Simulation summary

Calculations on the point defect $\mathrm{Pt_{Mg}}$ in rock-salt magnesium monoxide (charge -1, spin 1/2, about D4h symmetry, nucleus: Pt with 6 O at 2.24 to 2.45 Å, part of the defect and with the most spin) with r2SCAN on HSE06 geometries (remark: transition-metal guests' couplings missed their lab check; the orbital term is left out, and may be large; in a test radical the isotropic part was over 25% off the all-electron value) yield a b(¹⁹⁵Pt) (A$_∥$ = a$_{iso}$ + 2b) of -259 MHz.
With HSE06, we obtain for the point defect $\mathrm{Pt_{Hf}}$ in hafnium zirconate (HfZrO$_4$) (Pc) (polar orthorhombic phase, Hf and Zr in alternate (001) planes, charge -1, spin 1/2, about C1 symmetry, nucleus: Pt with 5 O at 2.02 to 2.20 Å, part of the defect and with the most spin) (remark: transition-metal guests' couplings missed their lab check; the orbital term is left out, and may be large) a b(¹⁹⁵Pt) (A$_∥$ = a$_{iso}$ + 2b) of 231 MHz.
With DD-PBE0 on HSE06 geometries, we obtain for the point defect $\mathrm{Pt_{i}}$ in α-aluminum(III) oxide (charge +1, spin 1/2, about C1 symmetry, nucleus: Pt with 5 O at 2.02 to 2.31 Å and 1 Al at 2.19 Å, part of the defect and with the most spin) (remark: transition-metal guests' couplings missed their lab check; the orbital term is left out, and may be large) a b(¹⁹⁵Pt) (A$_∥$ = a$_{iso}$ + 2b) of -303 MHz.